crystal & space group & case & functional & remark & result \\
\hline
rhombohedral ordered In$_{0.5}$Ga$_{0.5}$AlSe$_{3}$ & R3 & +2.4% biaxial strain in the (0001) plane & PET-OMat-S (machine-learned potential) & - & ΔE vs. the undeformed cell 10.40 meV per atom; half-trace of the in-plane stress tensor (compression negative) 2.950 GPa \\
anti-CdI2-type Ti$_{2}$O & P$\bar{3}$m1 & -1.5% biaxial strain in the (0001) plane & GGA-PBEsol & - & density of states within about 0.2 eV of the Fermi energy 0.367 states/eV per atom \\
monoclinic ordered Hf$_{0.25}$Ti$_{0.75}$O$_{2}$ & P2/m & - & HSE & - & theoretical minimum direct energy gap 3.537 eV \\
orthorhombic ScBN$_{2}$ & Pna2$_{1}$ & - & GGA-PBE & - & average electron effective mass 0.99 m0 \\
Cu4In3AlO8 & P2/m & at 2 GPa & SCAN & doubtful & hole effective mass (harmonic mean over directions) 3.199 m0 \\
tetragonal Fe$_{2}$CaPAs & I4mm & -1% uniaxial strain along [100] & DFT-LDA & - & theoretical E$_{gap}$ 0.00 eV \\
La2TiN2S2 & P-6m2 & - & PET-MAD-S 1.6 (machine-learned potential) & - & cell volume per atom 19.1 Å^3/atom \\
Ti2CSn MAX phase & P63/mmc & +1.6% biaxial strain in the (0001) plane & GGA-PBEsol & without LO-TO splitting & ω$_{max}$(Γ) 607 cm-1 \\
orthorhombic Na$_{2}$GeO$_{3}$ & Cmc2$_{1}$ & - & mBJ & - & average electron effective mass 0.68 m0 \\
orthorhombic VGe$_{2}$ & Pnma & - & MACE-MPA-0 (machine-learned potential) & - & heat of formation -0.12 eV per atom \\
trigonal ordered Ge$_{0.75}$Si$_{0.25}$ & P3m1 & -2.4% uniaxial strain along [1-100] & GGA-PBEsol & - & unit cell dimension a 3.896 Å; length of lattice vector c 13.09 Å; calculated density 4.673 g/cm³; mean nearest-neighbour distance 2.405 Å; shortest Ge nearest-neighbour distance 2.393 Å; maximum distance from Ge to its first-shell neighbors 2.467 Å \\
monoclinic ZnPbS$_{2}$ & Cm & -0.75% biaxial strain in the (010) plane & GGA-PBEsol & - & average electron effective mass 0.43 m0 \\